Calculated properties

Calculations on Mg2Co3Ga in R-3m ((0001)-plane biaxial strain: +2%, cell clamped out of plane) with AM05 yield a mean density of states in a window of roughly ±0.2 eV centred on E_F of 0.991 states/eV per atom, a near-E_F spin polarization of -58.46 % and a maximum spin magnetic moment on a single atom of 1.342 μB. Calculations on WNb2C3 in Cm with HSE12 yield a mean density of states in a window of roughly ±0.2 eV centred on E_F of 0.382 states/eV per atom. With DFT-PBEsol, we obtain for HgZn2Sn2Te5 in Imm2 (remark: doubtful) a mean density of states in a window of roughly ±0.2 eV centred on E_F of 0.279 states/eV per atom. Calculations on WMo3 in P4/nmm with N12 (remark: doubtful) yield a mean density of states in a window of roughly ±0.2 eV centred on E_F of 0.525 states/eV per atom. Calculations on Cu3Zn in P-6m2 with rSCAN yield a mean density of states in a window of roughly ±0.2 eV centred on E_F of 0.290 states/eV per atom and a Fermi velocity averaged over the Fermi surface of 10.19 10⁵ m/s. With DFT-PBEsol, we obtain for YAu5 in P-62m (remark: doubtful: the average over energy may be far from the value at the Fermi level itself, and can even change the other way) a mean density of states in a window of roughly ±0.2 eV centred on E_F of 0.444 states/eV per atom. Calculations on CaAu2In in Fm-3m with WC yield a mean density of states in a window of roughly ±0.2 eV centred on E_F of 0.377 states/eV per atom and a Fermi velocity averaged over the Fermi surface of 9.864 10⁵ m/s. With HISS, we obtain for TaRuNiCu in Pmmm ((001)-plane biaxial strain: -2.4%, cell clamped out of plane) a mean density of states in a window of roughly ±0.2 eV centred on E_F of 0.105 states/eV per atom, a strain energy per atom of 31.23 meV atom⁻¹ and a mean biaxial stress (tension positive) of -17.02 GPa. With DFT-r2SCAN, we obtain for Sn5Pb4Si in R3m a mean density of states in a window of roughly ±0.2 eV centred on E_F of 0.179 states/eV per atom. With DFT-PBEsol, we obtain for Sc3Ir2In3 in P-62m (cell parameters taken from Ti3Ir2In3) a mean density of states in a window of roughly ±0.2 eV centred on E_F of 0.603 states/eV per atom. With DFT-HSE06, we obtain for Hf2Ta2CN in Cmmm a mean density of states in a window of roughly ±0.2 eV centred on E_F of 0.331 states/eV per atom. With rMS-RPBEl, we obtain for LuHfN in P-6m2 (cell parameters taken from ScHfN) a mean density of states in a window of roughly ±0.2 eV centred on E_F of 0.345 states/eV per atom. Calculations on Rh2Cu3 in R-3m (+1.5% equibiaxial strain in (0001)) with DFT-HSE06 yield a mean density of states in a window of roughly ±0.2 eV centred on E_F of 0.576 states/eV per atom, a strain energy per atom of 5.857 meV atom⁻¹ and a mean biaxial stress (tension positive) of 4.763 GPa. Calculations on TiCuB in P-3m1 (on the lattice of TiAuB) with HISS yield a mean density of states in a window of roughly ±0.2 eV centred on E_F of 0.441 states/eV per atom. With DFT-r2SCAN, we obtain for ScIrGa2 in Cmcm (under uniaxial strain of -1.5% in the [010] direction) a mean density of states in a window of roughly ±0.2 eV centred on E_F of 0.528 states/eV per atom, a strain energy per atom of 1.784 meV atom⁻¹ and a longitudinal stress in uniaxial tension (+) or compression (−) of -2.240 GPa. With DFT-r2SCAN, we obtain for GaAlBi2 in R3m a mean density of states in a window of roughly ±0.2 eV centred on E_F of 0.026 states/eV per atom.